First-principles data

* hydroxylated monoclinic HfO2(-111), with 2.3 terminal OH and 2.3 bridging OH per nm², O atom (in MoO2; bonded to Mo, and to Hf of the surface) of the adsorbed product of the step O-H* + O-MoO2Cl* → (O)2MoO2* + HCl (earlier: MoO2Cl2 binds at O-H and loses Cl as HCl), coverage 0.76 per nm²: r2SCAN+rVV10 (remark: the product may have lower forms) bond length O-Mo 1.83 Å, bond length O-Hf (to the surface) 2.09 Å, height above the adsorbate-free surface's top heavy atom 0.5 Å